Calculations on In_{W} in a sheet of ordered W0.5Mo0.5S0.5Se1.5 (substitution level 1/6) with r2SCAN (remark: doubtful) yield a theoretical largest energy gap near the Fermi level of 0.331 eV and a theoretical HOMO-LUMO gap of 0.331 eV.
Calculations on Y6Au5Sn (Cmmm) with r²SCAN+SOC yield a density of states within about 0.4 eV of the Fermi energy of 0.584 states/eV per atom.
Calculations on the (100) facet of YbCu2Si2 (I4/mmm) (film thickness 5.9 Å) with LDA yield a density of states within about 0.2 eV of the Fermi energy of 0.437 states/eV per atom.
Calculations on Cu substituting for Cd in K2BaCd2Te4 (P-1) (1 in 6) with r²SCAN+D4 yield an energy of substitution of 1.64 eV.
With HSE06, we obtain for Au12CuIn3 (Amm2) a density of states within about 0.4 eV of the Fermi energy of 0.252 states/eV per atom.
With r2SCAN, we obtain for Mo_{Mn} (site 1 of 2) in Mn3Rh2Se8 (C2/m) (substitution level 1/6) (remark: not the ground state) an energy of substitution of 1.79 eV.
With HSE06, we obtain for the (010) facet of Ba2CaAg2S4 (C2/m) (film thickness 8.1 Å) a theoretical electronic band gap of 1.90 eV.
With optB88-vdW, we obtain for TaMo3 (C2/m) (remark: doubtful: it includes the strain energy of another functional's geometry) an E_f of -0.12 eV/atom.
With HSE12s, we obtain for a slab cut parallel to the (111) plane of Rh3Ga (approximately 13 Å thick, with Al on the outermost Ga sites) a theoretical electronic band gap of 0.00 eV.
With r2SCAN, we obtain for Cu5Zn4Sn (P4/mmm) a density of states within about 0.4 eV of the Fermi energy of 0.239 states/eV per atom.
Calculations on Zr4OsRu3Fe4Sn4 (P-43m) with HSE06 yield a ρ_calc of 10.28 g/cc, a mean distance to the closest neighbouring atom of 2.709 Å, an a of 6.311 Å, a mean bond length at the Ru site for 8-fold coordination of 2.748 Å and a mean bond length at the Os site for 8-fold coordination of 2.778 Å.
Calculations on Al_{Zn} (next to 8 Sc and 6 Zn) in Sc5FeZn4 (P4/mmm) (substitution level 1/16) with OFR2 (remark: doubtful: it includes the strain energy of another functional's geometry) yield an energy of substitution of -0.14 eV.